DFT results

compound  symmetry  case  functional  remark  result
D022 VNi3  #139  -  hybrid DFT (HSE06)  -  calculated band-gap energy 0.0 eV
Ge6SiC  #156  (0001) in-plane biaxial strain of +0.75%  GFN1-xTB (tight binding)  without LO-TO splitting  maximum zone-center phonon frequency (no LO-TO splitting) 540 cm-1